* beta-zirconium nitride chloride, 2D sheet, thickness of 3 layers: PET-OMat-S+D3(BJ) (machine-learned potential) cleavage energy 0.29 J/m²
* WMoTe4 (space group Pm), sheet, 1 layer: vdW-DF cleavage energy 0.28 J/m²
* BiSbSe₃ (space group R3m), 2D sheet, thickness of 3 layers: rev-vdW-DF2 cleavage energy 0.37 J/m²
* TiPtSe2Te2 (space group Cm), sheet, 2 layers: r2SCAN+D3(BJ) cleavage energy 0.43 J/m²
* gallium(II) sulfide (GaS) (space group R-3m), 2D sheet, layer count 1: PBE+D3(BJ) cleavage energy 0.30 J/m²
* NbSnS₄ (space group C2/m), 2D sheet, thickness of 2 layers: PBE+D3(BJ) cleavage energy 0.43 J/m²
* 1T-PtSe2 (space group P-3m1), sheet, 1 layer: LDA cleavage energy 0.39 J/m²
* BiSbTe₃ (space group R3m), 2D sheet, layer count 1: PBE+D3(BJ) cleavage energy 0.47 J/m²
* W2S3Se (space group Cm), sheet, 1 layer: PET-OMat-S+D3(BJ) (machine-learned potential) cleavage energy 0.53 J/m²
* Si₂CO₂ (space group I-4m2), 2D sheet, thickness of 2 layers: PBE+D3(BJ) cleavage energy 0.39 J/m²
* ordered In₀.₅Ga₀.₅S₀.₅Se₀.₅ (space group R3m), 2D sheet, thickness of 4 layers: SevenNet-0+D3(BJ) (machine-learned potential) cleavage energy 0.30 J/m²
* silver nitrite (AgNO₂) (space group Imm2), 2D sheet, thickness of 2 layers: r2SCAN+D3(BJ) cleavage energy 0.56 J/m²
* ordered SnSe₁.₂₅S₀.₇₅ (space group Cm), 2D sheet, layer count 1: r2SCAN+D3(BJ) cleavage energy 0.29 J/m²
* SnHgS₂ (space group R3m), 2D sheet, layer count 1: rev-vdW-DF2 cleavage energy 0.76 J/m²
* Zr₃SnS₈ (space group P-3m1), 2D sheet, thickness of 2 layers: PBE+D3(BJ) cleavage energy 0.40 J/m²
* orthorhombic germanium monoselenide, 2D sheet, thickness of 4 layers: rev-vdW-DF2 cleavage energy 0.49 J/m²
* ordered GaTe₀.₅Se₀.₅ (space group P-3m1), 2D sheet, thickness of 2 layers: PET-OMAD-S+D3(BJ) (machine-learned potential) cleavage energy 0.50 J/m²
* H₂CdO₂ (space group P-3m1), 2D sheet, thickness of 3 layers: rev-vdW-DF2 cleavage energy 0.48 J/m²
* BiSbSeTe2 (space group P2/m), sheet, 1 layer: PBE+D3(BJ) cleavage energy 0.43 J/m²
* CdSn5O6 (space group Pmm2), sheet, 1 layer: PBE+D3(BJ) cleavage energy 0.55 J/m²
* gallium(II) selenide (GaSe) (space group P-6m2), 2D sheet, thickness of 4 layers: MACE-MPA-0+D3(BJ) (machine-learned potential) cleavage energy 0.34 J/m²
* beryllium chloride (BeCl₂) (space group P-3m1), 2D sheet, layer count 1: r2SCAN+D4 cleavage energy 0.17 J/m²
* 1T-hafnium disulphide (space group P-3m1), 2D sheet, thickness of 5 layers: vdW-DF2 cleavage energy 0.29 J/m²
* ordered AlSe₀.₅S₀.₅ (space group R3m), 2D sheet, layer count 1: MACE-MPA-0+D3(BJ) (machine-learned potential) cleavage energy 0.15 J/m²
* ordered Sn₀.₅Ge₀.₅S₀.₂₅Se₀.₇₅ (space group Pm), 2D sheet, thickness of 2 layers: rev-vdW-DF2 (remark: doubtful) cleavage energy 0.42 J/m²
* BiInSe2Te (space group R3m), sheet, 3 layers: PBE+D3(BJ) cleavage energy 0.41 J/m²
* CdI2-type tin(IV) selenide, 2D sheet, thickness of 3 layers: PET-OMat-S+D3(BJ) (machine-learned potential) cleavage energy 0.40 J/m²
* NbW₃S₈ (space group Cm), 2D sheet, layer count 1: r2SCAN+D3(BJ) cleavage energy 0.50 J/m²
* SnSSe (space group C2/m), 2D sheet, thickness of 2 layers: PET-OMat-S+D3(BJ) (machine-learned potential) cleavage energy 0.35 J/m²
* GeTiO₃ (space group R-3), 2D sheet, thickness of 2 layers: r2SCAN+rVV10 cleavage energy 0.28 J/m²
* Fe2AsI (space group P4mm), sheet, 3 layers: rev-vdW-DF2 cleavage energy 0.57 J/m²
* rhombohedral molybdenum disulphide, 2D sheet, thickness of 3 layers: LDA cleavage energy 0.38 J/m²